Simulation summary

Q: What does r2SCAN+rVV10 give for InSb(110) [F$\bar{4}$3m] on LaCuOS(102) [P4/nmm]?
A: The W$_{sep}$ is 0.398 J m-2, the shortest distance across the interface is 2.62 Å and the interface dipole (ID) is 0.207 eV.

Q: What does r2SCAN+rVV10 give for Cs$_{2}$P$_{3}$(111) [Fmmm] on ScNiSb(100) [F$\bar{4}$3m]?
A: The W$_{sep}$ is 0.782 J m-2, the shortest distance across the interface is 2.20 Å and the interface dipole (ID) is -1.65 eV.

Task: estimate the r2SCAN+rVV10 result for W(110) [Im$\bar{3}$m] on AlAs(110) [F$\bar{4}$3m] (remark: this method failed a lab check: work of separation).
Answer: W$_{sep}$ 2.89 J m-2

Q: What does r2SCAN+rVV10 give for Cu$_{2}$O(111) [Pn$\bar{3}$m] on 6H SiC(0001)A, coincidence cell 2?
A: The W$_{sep}$ is 3.26 J m-2, the shortest distance across the interface is 1.72 Å and the interface dipole (ID) is 0.992 eV.